First-principles data

| formula | symmetry | case | method | remark | result |
|---|---|---|---|---|---|
| Ir5CoAl6 | Cmmm, No. 65 | Al_Ir^{×} (site 3 of 3), 36 atoms per supercell, pure elements as reference | DFT (r2SCAN) | doubtful: it includes the strain energy of another functional's geometry | defect formation energy 2.4 eV |
| WMoSi4 | Cmmm | (010) surface, 3.9 Å film | PET-OMAD-S (machine-learned potential) | - | surface formation energy 2.4 J m-2 |
| Ge8SnSi | Cm | - | PET-MAD-S 1.6 (machine-learned potential) | - | vL (polycrystal) 4.639 km/s; vt (polycrystal) 2.677 km/s; Debye temperature from elastic wave velocities 307.9 K |
| LaRu2P2 | I4/mmm | (100) surface, 8.1 Å film | DFT (PBE) | - | work function 4.1 eV |